Calculated properties

Cu5InF8 (space group R-3m) was studied in r2SCAN, where its mass density equals 5.311 g/cm³, its ⟨dNN⟩ equals 2.066 Å, its a-axis lattice constant equals 5.977 Å and its first-shell ⟨d⟩ at the Cu site equals 2.210 Å.
W3CAs (space group Cmcm) was studied in PET-OMAD-S (machine-learned potential), where its formation energy from the elements equals 0.1 eV per atom.